First-principles data

1. Mn2AlSi (110) surface [P4/mmm], slab thickness = 6.1 Å: r2SCAN+rVV10 density of states within about 0.2 eV of the Fermi level 0.556 states/eV per atom, spin polarisation near the Fermi level -23.36 %, largest spin moment on one atom 3.326 μB
2. Mn4GaC2As [P-6m2]: PET-OMat-S (machine-learned potential) elastic constant C44 54.98 GPa, Poisson's ratio (Hill average) 0.349, longitudinal speed of sound in a polycrystal 6.110 km/s, transverse speed of sound in a polycrystal 2.939 km/s, elastic Debye temperature 437.7 K